Crystal  Symmetry  Functional  Calculated bandgap energy [eV]  lab value
ReNbO6  P2_1, #4  hybrid DFT (HSE06)  2.72  -
GdNaCl4  P-1, #2  hybrid DFT (HSE06)  5.68  -
NaAg3Ge2O6  P6322  DFT (r2SCAN)  0.92  -
Mo4KO6  P4/mbm, #127  DFT (PBEsol)  0.00  -
gadolinium titanium niobate (GdTiNbO6)  P2_1/c, #14  hybrid DFT (HSE06)  4.94  -
Bi7Cu8Au(P2Se6)8  C2  HSE06+D3  0.84  -
Na2CoN  P-3m1  hybrid DFT (HSE06)  2.24  -
Al2CuLiSe2S2  C2, #5  hybrid DFT (HSE06)  3.33  -
hexagonal bismuth(III) phosphate  P3_121, #152  DFT (r2SCAN)  4.94  BiPO4 (phase not stated): optical gap 4.2 eV (Tauc-type extrapolation, hydrothermal powder, UV-Vis diffuse reflectance)
m-hafnium dioxide  -  hybrid DFT (HSE06)  5.69  band gap 5.7 eV (monoclinic)
AsPSe3  P2_1/c, #14  DD-r2SCANH with spin-orbit coupling  2.53  -
ScNaSiO4  Pnma, #62  hybrid DFT (HSE06)  6.36  -